With r2SCAN, we obtain for Liᵢ–Au_Si in diamond cubic Si (Fd-3m, #227) (charge state 0, C_3v symmetry) (remark: the ground state's spin is unsure) an average Li–Si bond length (3 bonds of the defect Li, 64-site supercell, single k-point) of 2.458 Å and a total magnetic moment (spin contribution) of 2 Bohr magnetons.